DFT results

a-GaZnO (Ga:Zn = 1:2), O atom (bonded to 1 Ga and 3 Zn; to 1 Ga and 2 Zn without the defect; 2.78 Å from the defect) at an O vacancy holding two H (charge 0; as two H on metals; the missing O was bonded to 2 Ga and 1 Zn; nearest metals Ga at 1.8 Å, Zn at 2.0 Å, Zn at 2.5 Å, Zn at 2.6 Å and Zn at 3.5 Å)
functional: DFT (r2SCAN)
remark: such values missed their lab check; a learned potential made the glass; includes a lasting rearrangement of the glass
¹⁷O QCC (C_Q): 2.69 MHz
EFG asymmetry parameter η: 0.82

silicon (100) surface, 2×1 dimer reconstruction, with one hydrogen atom on each dimer atom, reaction Si-H* + MoO2Cl2 → Si-Cl* + MoHO2Cl, supercell area of 1.18 nm²
functional: optB88-vdW//r2SCAN+rVV10
remark: not checked against measurements
ΔE_rxn (separated reactants → adsorbed products): -0.03 eV
overall reaction energy, separated reactants to separated products: 0.49 eV
gaseous product desorption energy: 0.52 eV

cobalt [#194], unsupported 1.19-nm-thick nanosheet with (0001) faces, made, 6 monolayers
functional: r2SCAN on rescaled PBEsol geometries
remark: not checked against measurements
formation energy per atom relative to the parent bulk crystal at 0 K: 0.239 eV per atom
excess energy normalized by the nominal surface area at 0 K: 2.17 J m⁻²

Au4 cluster on Ag(111), lowest total energy among the structures sampled, no cluster-surface reaction
functional: r2SCAN+rVV10
remark: this method missed its lab check; a larger cell may hold a lower, longer shape
E_b = [n E_adatom/slab − E_cluster/slab − (n − 1) E_slab]/n: 0.21 eV
single-atom removal energy, referenced to an isolated adatom on the surface: 0.33 eV
energy per metal atom referenced to the bulk phase of the metal: 0.51 eV
cluster binding energy per atom with respect to atoms in vacuum (> 0 if bound): 3.31 eV
E_2 + E_2 − E_N (adsorbed clusters, N the total number of atoms): 0.57 eV

the aqueous cleavage of the Si-Si bond of Si(SiH3)F2-SiH3 (a cluster model of silicon) by water (helped by H3PO4), 3 further explicit waters, etchant at 1 mol/L, associative path
functional: ωB97M-V/C-PCM//B3LYP-D4
remark: this method missed its lab check
relative Gibbs energy of the pre-reactive complex (25 °C, separated reactants as zero): 16.0 kJ mol⁻¹
activation free energy ΔG‡ from the isolated reactants to TS1 at 25 °C (H transfer with formation of the Si-O bond): 66.4 kJ mol⁻¹
ΔG of the adduct intermediate with respect to the separate reactants at 25 °C: 46.1 kJ mol⁻¹
free energy of the second transition state (Si–Si bond breaking, 2 hydrogen transfers) with respect to the isolated reactants at 25 °C: 89.8 kJ mol⁻¹
product-complex free energy at 25 °C, referenced to the free reactants: -96.4 kJ mol⁻¹

4H-SiC [P63mc], Mg on Si's site next to a vacancy of C, 4H polytype, charge -1, spin 1/2, on the hexagonal site of C and the quasi-cubic site of Si, about Cs symmetry, nucleus: Si with 4 C at 1.88 to 1.89 Å, 3.03 Å from the atom with the most spin, mean of 2 alike
functional: hybrid DFT (HSE06)
remark: the isotropic part lacks core polarization
²⁹Si A-tensor principal component of least magnitude: -20.1 MHz
intermediate-magnitude principal value of the ²⁹Si hyperfine tensor: -20.7 MHz
largest-magnitude principal value of the ²⁹Si hyperfine tensor: -26.3 MHz

amorphous mixed oxide of indium, gallium and zinc in the atomic proportions 1:1:4, O atom (bonded to 2 In, 1 Ga and 1 Zn; 2.72 Å from the defect) at an O vacancy (charge 0; the missing O was bonded to 1 In, 1 Ga and 1 Zn; nearest metals Ga at 1.4 Å, In at 1.8 Å, Zn at 2.5 Å, In at 3.5 Å and In at 3.5 Å)
functional: DFT (r2SCAN)
remark: not checked against measurements; a learned potential made the glass; with the core hole its sign may differ
ΔE_B(O 1s, initial state) with respect to the pristine-film O average: 0.34 eV
initial-state O 1s core-level shift (CLS) from the same atom's binding energy in the pristine structure: -0.14 eV

gas-phase reaction GaMe2I → GaMe2 + I
functional: a collision-limit estimate on PBE0-D3(BJ)
remark: not checked against measurements
log₁₀ of the upper-bound high-pressure-limit rate coefficient in s⁻¹ at 200 °C: -19.8
log₁₀ of the upper-bound high-pressure-limit rate coefficient in s⁻¹ at 300 °C: -13.5
log₁₀ of the upper-bound high-pressure-limit rate coefficient in s⁻¹ at 400 °C: -9.0

ScHI2* → ScI2* + H* on Al/Sc-terminated Al3Sc(111)
functional: optB88-vdW//rev-vdW-DF2
remark: this method puts whole depositions too far uphill
reaction energy at infinite separation of the adsorbed species: -0.05 eV

clean Si-Co-Si trilayer-terminated CoSi2(111), Si atom (bonded to 2 H, and to Co and Si of the surface) of intact adsorbed SiH2, at a coverage of 0.91/nm²
functional: r2SCAN on r2SCAN+rVV10 geometries
Q_Bader of Si (ground state): 1.46 e
final-state Bader charge of Si, including the core-hole charge: 0.32 e
screening electrons gained by the adsorbate with the core hole (Bader count, which overstates charge transfer): 1.46

the gas-phase dissociative electron attachment e⁻ + AlCl2(SH) → AlCl(SH) + Cl⁻
functional: r2SCAN-D4//ωB97X-D3(BJ)
remark: not checked against measurements
thermochemical reaction threshold ΔE(0 K): 1.31 eV

bare C54-TiSi2(001), reaction Mo(NtBu)2(NMe2)2 → Mo(NtBu)2(NMe2)* + NMe2* (Mo(NtBu)2(NMe2)2 = bis(tert-butylimido)bis(dimethylamido)molybdenum), 1.57 nm² cell, gas at 10 Pa
functional: transition-state theory on r2SCAN+rVV10
remark: this method missed its lab check on sticking probabilities; an upper limit; no saddle was found; other bonds change too; the slab has a lower form
decadic logarithm of the reaction probability per incident molecule at 250 °C: 0.0

surface-bound CH3O layer on (010)-oriented ScSi with scandium–silicon termination (unit cell with c < a < b), A = 1.16 nm²
functional: RPBE//rev-vdW-DF2
remark: not checked against measurements
average formation energy per adsorbate at a coverage of 0.9 nm⁻², relative to gas-phase CH4, H2O and H2: -0.10 eV
average formation energy per adsorbate at a coverage of 2.6 nm⁻², relative to gas-phase CH4, H2O and H2: -0.06 eV

the gas-phase reaction MoF5I → MoF5 + I
functional: ωB97M(2)//PBE0-D3(BJ)
bond dissociation energy at 298 K (as an enthalpy): 67.4 kJ mol⁻¹

amorphous InGaZnO4 cooled from the melt at 270 K/ps, O atom (bonded to 2 Ga and 1 Zn; 3.62 Å from the defect) at an O vacancy holding one H (charge -1; as H on metal; the missing O was bonded to 1 In and 3 Zn; nearest metals In at 1.6 Å, In at 1.8 Å, Zn at 2.0 Å, Zn at 3.6 Å and In at 3.9 Å)
functional: DFT (r2SCAN)
remark: such values missed their lab check; a learned potential made the glass; metals trap two of the electrons, and in HSE06 such forms are almost never as stable as charge +1; includes a lasting rearrangement of the glass
¹⁷O QCC (C_Q): 3.73 MHz
EFG asymmetry parameter η: 0.77

reaction between neutral C6H8O7 and the [VO2(H2O)4]⁺ cation in water that yields [VO(C6H7O7)(OH)(H2O)]⁺ and releases 3 H2O, ligand, in any protonation state: citrate
functional: ωB97M-V/SMD//B3LYP-D4 with 12 explicit outer waters
remark: not checked against measurements, and ωB97M-V/SMD's mean absolute error on binding constants is 1.8 log units
logarithm of the equilibrium constant (log_10 K) at 25 °C: 1.4
standard free energy of reaction (ΔG°_r, 25 °C): -8.2 kJ mol⁻¹

BHBr2* on W(110)
functional: optB88-vdW//rev-vdW-DF2
remark: the same calculation in rev-vdW-DF2 missed its lab check; some starts fell apart, so it may be short-lived
adsorption energy (negative values indicate binding): -2.69 eV
energy of formation from HBr(g), BH3(g) and H2(g): -4.25 eV

gas-phase reaction CH3CH2OH + cyclo[OSiH2OSiH2OSiH2OSiH2] → CH3CH2OSiH2OSiH2OSiH2OSiH2OH, second reactant: a molecular model of a siloxane ring of four Si; surface modeled: silica
functional: transition-state theory with Eckart tunneling on ωB97M-V//ωB97X-D3(BJ)
remark: not checked against measurements
log10 of the per-collision reaction probability at 100 °C in the high-pressure limit: -18.3
log10 of the per-collision reaction probability at 200 °C in the high-pressure limit: -15.7
log10 of the per-collision reaction probability at 300 °C in the high-pressure limit: -14.0
log10 of the per-collision reaction probability at 400 °C in the high-pressure limit: -12.8

antipolar orthorhombic (Pbca) Hf0.5Zr0.5O2 with Al on 12.5% of the cation sites and F on 6.25% of the anion sites, stress-free, one quasi-random Hf14Zr14Al4O60F4 cell
functional: DFT (LDA)
remark: not checked against measurements
min(a_pc, b_pc, c_pc): 4.952 Å
middle pseudocubic lattice parameter: 4.998 Å
largest pseudocubic lattice parameter: 5.157 Å

a-GaZnO (Ga:Zn = 1:1), O atom (bonded to 2 Ga and 2 Zn at 1.90 to 2.35 Å), quenched sample no. 1, free of defects
functional: HSE06 on r2SCAN geometries
remark: such values missed their lab check; a learned potential made the glass
¹⁷O QCC (C_Q): -3.89 MHz

(100) face of copper with one titanium atom incorporated substitutionally in its first atomic layer
functional: rev-vdW-DF2
remark: magnetic, but relaxed without spin
Ti height above the topmost atoms of the clean surface: 0.18 Å
displacement Δr of Ti from its nominal lattice site: 0.18 Å
distance from the titanium atom to its nearest copper neighbor: 2.59 Å
QTAIM charge of Ti: 1.14 e
maximum displacement of the host atoms: 0.05 Å

amorphous In-Ga-Zn oxide (In:Ga:Zn = 10:1:1), O atom (neighbours Ga at 1.86 Å (which has 4 O), In at 2.08 Å (3 O), In at 2.10 Å (4 O); 3.23 Å from the defect) at an O vacancy holding one H (charge 0; as H on metal; the missing O was bonded to 3 In; nearest metals In at 2.1 Å, In at 2.1 Å, In at 3.1 Å, In at 3.7 Å and Ga at 3.7 Å)
functional: LAK on r2SCAN geometries
remark: not checked against measurements; a learned potential made the glass; it may ionize in a larger cell; this form is never the stable one in HSE06
Fermi contact coupling A_iso of ¹⁷O: -75.1 MHz
smallest-magnitude principal component of the oxygen-17 hyperfine interaction: -68.0 MHz
¹⁷O hyperfine principal value (intermediate in magnitude): -68.3 MHz
¹⁷O hyperfine tensor eigenvalue of greatest magnitude: -88.8 MHz

the gas-phase dissociative ionization e⁻ + Ti(SiH3)(OMe)3 → Ti(SiH3)(OMe)2⁺ (rearranged) + OCH3 + 2 e⁻
functional: ωB97M-V//ωB97X-D3(BJ)
remark: not checked against measurements; a ground state's spin is unsure
thermochemical reaction threshold ΔE(0 K): 10.82 eV

initial complex of PtF6 with Al(CH3)3 on the gas-phase ligand-exchange pathway to Pt(CH3)F5 + Al(CH3)2F, S = 1
functional: PBE0-D3(BJ)//ωB97X-D3(BJ)
remark: not checked against measurements; strong spin-orbit coupling is left out
ΔH(298 K) relative to separated reactants: -412.5 kJ mol⁻¹